DFT results

r2SCAN predicts that B2 InRh has a N(E) within ~0.2 eV of EF of 0.584 states/eV per atom and an average vF of 3.918 10⁵ m/s.
LDA (VWN) predicts that CoCu2Al3 (P-3m1) has a N(E) within ~0.2 eV of EF of 0.289 states/eV per atom.